Computed values

## amorphous SiO$_2$ surface with an OH density of 4.1 nm⁻², reaction [CH3O3S]* + MoO2Cl2 → Cl* + [CH3O3S]MoO2Cl at a full inhibitor layer of methanesulfonic acid (bound by MeSO3H + OH* → CH3SO3* + H2O; 3.4 per nm²), less one molecule per cell,, lateral cell area 1.45 nm², under 10 Pa of gas
transition-state theory on HSE06-D3(BJ)//r2SCAN+rVV10 results
remark: not checked against measurements; one patch of a glass that a learned potential made; the slab has a lower form; with estimated vibrations
log10 of the rate constant of the reaction from the adsorbed state in s⁻¹ (400 °C): -0.3